First-principles data

r2SCAN predicts that HfZrBi2S2 in Imm2 has a density of 8.789 g/cm³, a mean distance to the nearest neighbour of 2.661 Å, a lattice constant a of 3.751 Å, a lattice constant b of 5.828 Å, a lattice constant c of 12.99 Å and a mean distance from the Bi site to its 6 nearest neighbours of 3.034 Å.

HSE06 predicts that AgInTe2O8 in C2/m, no. 12 has a mean distance from the Te site to its 4 nearest neighbours of 1.810 Å.

HSE06 predicts that Ga4P2AsSb in P3m1, no. 156 has an electron effective mass of 0.13 m_e.

HSE06 predicts that W2Ru3Al3 intermetallic in P-6m2, no. 187 (remark: doubtful) has a density of states within about 0.2 eV of the Fermi level of 0.465 states/eV per atom.